- a-SiO$_2$ (4.1 OH/nm²), SiH2I2 adsorbed, cell footprint 1.45 nm²: transition-state theory on optB88-vdW//r2SCAN+rVV10 (remark: not checked against measurements; one patch of a glass that a learned potential made; the slab has a lower form) Arrhenius parameter E$_a$ of molecular desorption at 250 °C 0.78 eV, log10 of the molecular desorption rate constant in s⁻¹ at 150 °C 7.3, log10 of the molecular desorption rate constant in s⁻¹ at 250 °C 9.1, log10 of the molecular desorption rate constant in s⁻¹ at 350 °C 10.3, log10 of the molecular desorption rate constant in s⁻¹ at 450 °C 11.2
- a-Al$_2$O$_3$ (7.2 OH/nm²), butylsilane adsorbed, cell footprint 1.11 nm²: transition-state theory on HSE06-D3(BJ)//r2SCAN+rVV10 (remark: not checked against measurements; includes a surface proton's move; one patch of a glass that a learned potential made; the slab has a lower form) Arrhenius parameter E$_a$ of molecular desorption at 250 °C 0.79 eV, log10 of the molecular desorption rate constant in s⁻¹ at 150 °C 8.2, log10 of the molecular desorption rate constant in s⁻¹ at 250 °C 10.0, log10 of the molecular desorption rate constant in s⁻¹ at 350 °C 11.2, log10 of the molecular desorption rate constant in s⁻¹ at 450 °C 12.1
- amorphous HfO2 with 6.7 OH per nm², tetrakis(tert-butoxo)hafnium adsorbed on a full inhibitor layer of acetic acid (bound by AcOH + OH* → C2H3O2* + H2O; 6.7 per nm²), 1.19 nm² cell: transition-state theory on r2SCAN+rVV10 (remark: not checked against measurements; crowded by its periodic images; one patch of a glass that a learned potential made; with estimated vibrations) Arrhenius parameter E$_a$ of molecular desorption at 250 °C 1.28 eV, log₁₀ of the Arrhenius prefactor for desorption of the intact molecule, in s⁻¹, at 250 °C 25.2, log10 of the molecular desorption rate constant in s⁻¹ at 150 °C 9.9, log10 of the molecular desorption rate constant in s⁻¹ at 250 °C 12.8
- clean (0001) surface of ruthenium, HfI4 adsorbed on a full inhibitor layer of acetylacetone (enol) (bound by Hacac → C5H7O2* + ½ H2; 2.5 per nm²), cell footprint 1.57 nm²: transition-state theory on rev-vdW-DF2//r2SCAN+rVV10 (remark: not checked against measurements; with estimated vibrations) Arrhenius parameter E$_a$ of molecular desorption at 250 °C 0.54 eV, log10 of the molecular desorption rate constant in s⁻¹ at 150 °C 11.3, log10 of the molecular desorption rate constant in s⁻¹ at 250 °C 12.6
- clean (111) surface of copper, (cyclopentadienyl)tris(dimethylamido)hafnium adsorbed on a full inhibitor layer of hexafluoroacetylacetone (enol) (bound by Hhfac → C5HO2F6* + ½ H2; 2.7 per nm²), less one molecule per cell,, cell footprint 1.48 nm²: transition-state theory on rev-vdW-DF2//r2SCAN+rVV10 (remark: not checked against measurements; the inhibitors move aside, over an unknown barrier; with estimated vibrations) Arrhenius parameter E$_a$ of molecular desorption at 250 °C 0.79 eV, log10 of the molecular desorption rate constant in s⁻¹ at 150 °C 9.6, log10 of the molecular desorption rate constant in s⁻¹ at 250 °C 11.5, log10 of the molecular desorption rate constant in s⁻¹ at 350 °C 12.7
- amorphous Si$_3$N$_4$ with 4.3×10¹⁴ cm⁻² NH$_2$ and 4.3×10¹⁴ cm⁻² NH, tetrakis(dimethylamido)hafnium adsorbed on a full inhibitor layer of butanoic acid (bound by nPrCOOH + NH2* → C4H7O2* + NH3; 4.3 per nm²), less one molecule per cell,, cell footprint 1.16 nm²: transition-state theory on r2SCAN+rVV10 (remark: not checked against measurements; one patch of a glass that a learned potential made; the slab has a lower form; with estimated vibrations) Arrhenius parameter E$_a$ of molecular desorption at 250 °C 0.67 eV, log₁₀ of the Arrhenius prefactor for desorption of the intact molecule, in s⁻¹, at 250 °C 19.1, log10 of the molecular desorption rate constant in s⁻¹ at 150 °C 11.1, log10 of the molecular desorption rate constant in s⁻¹ at 250 °C 12.7
- clean (110) surface of molybdenum, Mo(CO)6 adsorbed on a full inhibitor layer of butylamine (bound by BuNH2 → C4H10N* + ½ H2; 5.9 per nm²), less one molecule per cell,, cell footprint 1.54 nm²: transition-state theory on optB88-vdW//r2SCAN+rVV10 (remark: not checked against measurements; it binds more strongly between the inhibitors; its electronic state is in doubt; with estimated vibrations) Arrhenius parameter E$_a$ of molecular desorption at 250 °C 0.55 eV, log10 of the molecular desorption rate constant in s⁻¹ at 150 °C 9.9, log10 of the molecular desorption rate constant in s⁻¹ at 250 °C 11.1, log10 of the molecular desorption rate constant in s⁻¹ at 350 °C 12.0
- clean (110) surface of tungsten, HfCl4 adsorbed on a full inhibitor layer of (dimethylamino)dimethyl(octyl)silane (bound by SiMe2(nOct)(NMe2) → SiC11H26N* + CH3*; 1.3 per nm²), cell footprint 1.48 nm²: transition-state theory on optB88-vdW//r2SCAN+rVV10 (remark: not checked against measurements; it binds more strongly between the inhibitors; rates may be too high at low temperature; with estimated vibrations) Arrhenius parameter E$_a$ of molecular desorption at 250 °C 0.64 eV, log10 of the molecular desorption rate constant in s⁻¹ at 150 °C 8.8, log10 of the molecular desorption rate constant in s⁻¹ at 250 °C 10.3, log10 of the molecular desorption rate constant in s⁻¹ at 350 °C 11.3
- bare TiSi$_2$ (C54) (001), tricarbonyl(2,3-dimethylbutadiene)ruthenium adsorbed, cell footprint 1.57 nm²: transition-state theory on optB88-vdW//r2SCAN+rVV10 (remark: not checked against measurements; the slab has a lower form) Arrhenius parameter E$_a$ of molecular desorption at 250 °C 2.84 eV, log10 of the molecular desorption rate constant in s⁻¹ at 150 °C -12.2, log10 of the molecular desorption rate constant in s⁻¹ at 250 °C -5.7, log10 of the molecular desorption rate constant in s⁻¹ at 350 °C -1.3, log10 of the molecular desorption rate constant in s⁻¹ at 450 °C 1.8
- wurtzite CoO(0001) with 5.7 bridging OH per nm² (a model of cobalt's native oxide), tricarbonyl(trimethylenemethane)ruthenium adsorbed on a full inhibitor layer of acetic acid (bound by AcOH + OH* → C2H3O2* + H2O; 5.7 per nm²), less one molecule per cell,, 1.40 nm² cell: transition-state theory on optB88-vdW//r2SCAN+rVV10 (remark: not checked against measurements; this method nearly closes the oxide's gap; with estimated vibrations) Arrhenius parameter E$_a$ of molecular desorption at 250 °C 0.76 eV, log10 of the molecular desorption rate constant in s⁻¹ at 150 °C 8.5, log10 of the molecular desorption rate constant in s⁻¹ at 250 °C 10.3, log10 of the molecular desorption rate constant in s⁻¹ at 350 °C 11.4
- amorphous Ta2O5 with 4.7 OH per nm², tricarbonyl(trimethylenemethane)ruthenium adsorbed on a full inhibitor layer of butanethiol (bound by BuSH + OH* → C4H9S* + H2O; 3.1 per nm²), 1.27 nm² cell: transition-state theory on optB88-vdW//r2SCAN+rVV10 (remark: not checked against measurements; one patch of a glass that a learned potential made; the slab has a lower form; with estimated vibrations) Arrhenius parameter E$_a$ of molecular desorption at 250 °C 0.74 eV, log10 of the molecular desorption rate constant in s⁻¹ at 150 °C 8.7, log10 of the molecular desorption rate constant in s⁻¹ at 250 °C 10.5, log10 of the molecular desorption rate constant in s⁻¹ at 350 °C 11.6